First-principles data

ScZrTiAl (space group P4/nmm) by r²SCAN → unit-cell parameter a 4.196 angstrom, unit-cell parameter c 8.936 angstrom
ZrTi₂PtSi₄ (space group Pm), silver dopant on a platinum site, 1 in 4 by r²SCAN-L → electronic density of states near the Fermi level (within about 0.4 eV) 0.568 states/eV per atom
PtNiZn₃ (space group C2/c) by PBEsol → electronic density of states near the Fermi level (within about 0.2 eV) 0.302 states/eV per atom
(010) Ti₂WMoC₄ surface (space group C2/m), 4.6 Å film by r²SCAN → ⟨dNN⟩ 2.091 angstrom, film thickness (nucleus to nucleus) 3.164 angstrom, shortest nearest-neighbor distance 2.034 angstrom
Mg3ZnGe2O8 (space group R-3m) by r²SCAN → unit-cell parameter a 5.865 angstrom, unit-cell parameter c 14.24 angstrom
Ta2PdAl3 (space group P63/mmc), neutral Pd-on-Al antisite, 36-atom cell, from the pure elements by MACE-MPA-0 (machine-learned potential) → E_form -0.5 eV
(100) La₃NOS₂ surface (space group C2/m), 7.8 Å film by r²SCAN+D3(BJ) → surface energy γ 1.5 J m⁻²
MoFeRh₁₄ (space group P4/mmm), neutral iron antisite on the rhodium site (site 4 of 5), 32-atom cell, from the pure elements by PBEsol → E_form 0.2 eV